theta-Al2O3 [C2/m], Mg on Al's site next to interstitial H, charge +1, spin 1/2, on the Al site with 6 O at a mean 1.93 Å, about C1 symmetry, nucleus: Al with 6 O at 1.87 to 1.98 Å, 1.98 Å from the atom with the most spin
functional: DD-PBE0 on HSE06 geometries
remark: HSE06, which gave the structure, may spread the hole too far; the isotropic part lacks core polarization
²⁷Al isotropic hyperfine coupling constant: -15.1 MHz
axial part b of the aluminum-27 hyperfine interaction (A∥ = A_iso + 2b): 1.12 MHz